YSc2In2N5 (space group #44); PBE; first-shell In bond distance (max.) 2.447 Å
TaNbS5 (space group #74), under 2 GPa; PBE; first-shell Ta bond distance (max.) 2.634 Å; volume change -2.558 %